First-principles data

| Formula | Case | Functional | Remark | log10 of the uptake rate on TiSi<sub>2</sub>(001) over that on HfO<sub>2</sub> at 150 °C | log10 of the uptake rate on TiSi<sub>2</sub>(001) over that on HfO<sub>2</sub> at 250 °C | log10 of the uptake rate on TiSi<sub>2</sub>(001) over that on HfO<sub>2</sub> at 350 °C |
|---|---|---|---|---|---|---|
| adsorbate-free C54-TiSi<sub>2</sub>(001) with respect to amorphous HfO<sub>2</sub> with 6.7 surface OH groups/nm² | initial uptake of tetrakis(dimethylamido)hafnium after the inhibitor pyridine (100 Pa; a full layer wherever it stays), precursor at 10 Pa | transition-state theory on optB88-vdW//r2SCAN+rVV10 (no better than guessing on published processes) | r2SCAN+rVV10 missed its lab check on sticking probabilities; first steps on ideal surfaces, not a film's selectivity; one patch of a glass that a learned potential made; the slab has a lower form; this approach missed its lab check on selectivity; uptake on TiSi2(001) is rough | -29.3 | -25.8 | -23.4 |